{"compound": "ThCoSn4", "space_group": "Cmcm", "system": "on the lattice of ThCoGa4", "method": "r²SCAN", "mean distance to the nearest neighbour [Å]": 2.531, "mean distance from the Sn site to its first shell of neighbours [Å]": 2.825}
{"compound": "ZrSnSe4", "system": "sheet", "method": "GGA-PBE", "mean distance to the nearest neighbour [Å]": 2.710, "height between the outermost atoms [Å]": 3.197, "lattice constant a [Å]": 3.791, "lattice constant b [Å]": 6.756, "mean distance from the Se site to its 3 nearest neighbours [Å]": 2.733}
{"compound": "titanium indium sulfide (Ti2InS3)", "space_group": "P-3m1", "system": "fixed Zr2InS3 cell", "method": "GGA-PBE", "mean distance to the nearest neighbour [Å]": 2.703, "mean distance from the Ti site to its 6 nearest neighbours [Å]": 2.515}
{"compound": "SrSn3 intermetallic", "space_group": "Pm-3m", "system": "fixed SrPb3 cell", "method": "GGA-PBE", "mean distance to the nearest neighbour [Å]": 3.569, "mean distance from the Sn site to its 12 nearest neighbours [Å]": 3.569}